According to GGA-PBEsol, Ni₃Co₃Fe₂ [#47] (+4.5% biaxial strain parallel to (001), zero out-of-plane strain) has a magnetization M of 1.51 μB per atom.
At the GGA-PBEsol level, CrHgSr₂S₄ [#123] shows a magnetization M of 0.00 μB per atom.
At the GGA-PBE level, GaNi₂Y [#62] shows a magnetization M of 0.00 μB per atom.
According to GGA-PBE, V3Co4NiSi4 [Pm] (-2.4% biaxial strain in the (001) plane, other dimensions held) has a magnetization M of 0.11 μB per atom.
At the optB86b-vdW level, dimanganese arsenide [#189] (keeping the Mn₂P lattice) shows a magnetization M of 1.16 μB per atom.
At the GGA-PBE level, Mn₃WO₈ [#12] shows a magnetization M of 0.38 μB per atom.
At the GGA-PBEsol level, Pd₂CoFe [#216] shows a magnetization M of 1.36 μB per atom.
At the optB86b-vdW level, MnFe [Pm-3m] shows a magnetization M of 1.52 μB per atom.
At the GGA-PBEsol level, ZrFe6Si6 [Cmmm] shows a magnetization M of 0.00 μB per atom.
At the WC level, FeNi3 [I4/mmm] shows a magnetization M of 1.15 μB per atom. When Fe0.25Ni0.75 (Pm-3m) is measured, the saturation moment per atom is 1.22 μB (single crystal, 300 K, atomically ordered, volume magnetization).
According to GGA-PBEsol, AlVLa₂O₆ [#123] has a magnetization M of 0.17 μB per atom.
At the GGA-PBEsol level, a 2D slab of Ni₂PClBr₂ shows a magnetization M of 0.20 μB per atom.
According to r²SCAN, Co₆MgP₄ [#187] (keeping the MgRh₆P₄ lattice) has a magnetization M of 0.34 μB per atom.
According to r²SCAN, AgCoSr₂ [#123] has a magnetization M of 0.19 μB per atom.
At the HSE level, NdTe [Fm-3m] shows a magnetization M of 1.68 μB per atom.
According to DFT-LDA, SnZrCo₂H₆ [#38] ((100)-layered antiferromagnetic order) has a magnetization M of 0.00 μB per atom.